We ran one-shot HSE06 on r2SCAN+rVV10 orbitals and geometries on an m-HfO₂ (001) slab in vacuum (P21/c, 12 cation layers) (clean surface) (remark: not checked against measurements; the k-mesh can miss a band edge) and found that its electron affinity E_vac − EC (bulk EC, avg. of both faces) is 2.72 eV. When an N atom (bonded to 2 H and N, and to Ga of the surface; donating 2 H bonds to O) of intact adsorbed N2H4 on amorphous InGaZnO₄ bearing 6.9 OH groups per square nanometer (surface coverage 0.86 nm⁻²) is calculated with HSE06 ΔSCF on r2SCAN+rVV10 geometries (remark: its lab check passed, but had no case like this; one small patch, and a learned potential made the glass; the surface is metastable, as it has a lower form), the N 1s XPS peak position on a binding-energy scale zeroed at the adsorbate-free surface's vacuum level and calibrated with one measured line is 405.22 eV.